Calculated properties

| crystal | symmetry | case | theory | result |
|---|---|---|---|---|
| AuNiSe2 | Amm2 | under an applied pressure of 1.5 GPa | PBEsol | lattice parameter a 16.99 Å; length of lattice vector b 3.831 Å; unit-cell edge length c 7.464 Å; volumetric mass density 8.482 g/cc; average nearest-neighbor distance ⟨d_NN⟩ 2.376 Å; shortest Se nearest-neighbour distance 2.304 Å |
| Mg3Ag2Se4 | P-43m | - | PBEsol | B_0 50 GPa |